Simulation summary

- Sb2CS in R3m: PBEsol computed energy gap 0.00 eV
- HfZrO4 in Pc, +2% uniaxial strain along [010], other dimensions held: LDA strain energy per atom 5.575 meV per atom, tension-positive uniaxial stress 8.101 GPa
- FeCoPtNi in Pmmm, -1% biaxial strain in the (001) plane: PBE mean density of states in a window of roughly ±0.2 eV centred on EF 0.697 states/eV per atom, ⟨vF⟩ 3.739 10⁵ m/s, spin polarization P close to the Fermi level -44.42 %, maximum spin magnetic moment on a single atom 2.885 μ_B, strain energy per atom 2.682 meV per atom, average in-plane stress (tensile positive) -3.297 GPa
- In2GaP2Sb in P3m1: PET-MAD-S 1.6+D3(BJ) (machine-learned potential) formation energy from the elements -0.28 eV per atom